Computed values

N2TiZr2 (#71), slab: large | RPBE (remark: +0.64 eV on another face) | adsorption energy of H less that of OH by RPBE: 0.91 eV